Ti5NbFe6 (Immm) was studied in SevenNet-l3i5 (machine-learned potential), where its enthalpy of formation equals -0.4 eV atom⁻¹.

CsCdInP₂ (C2/m) was studied in WC (remark: doubtful: it includes the strain energy of another functional's geometry), where its enthalpy of formation equals -0.3 eV atom⁻¹.

Within GGA-PBEsol, Mg3InHf4Co6 (Pm) is found to have an enthalpy of formation of -0.1 eV atom⁻¹.

Within GGA-PBEsol, Mn₅Ni (P4/mmm) (remark: doubtful) is found to have an enthalpy of formation of 0.0 eV atom⁻¹.

Within GGA-PBEsol, Ru₁₃Ir₃ (P4/mmm) is found to have an enthalpy of formation of 0.5 eV atom⁻¹.

Within SevenNet-l3i5+D3(BJ) (machine-learned potential), C₁₆H₂₂Br₆F₂N₂Pb (P1̄) is found to have an enthalpy of formation of -0.3 eV atom⁻¹.

Within TM, NiAu₅In₄ (C2/m) is found to have an enthalpy of formation of -0.1 eV atom⁻¹.

Within LDA, MgLaAgPb₂ (I4̄m2) is found to have an enthalpy of formation of -0.3 eV atom⁻¹.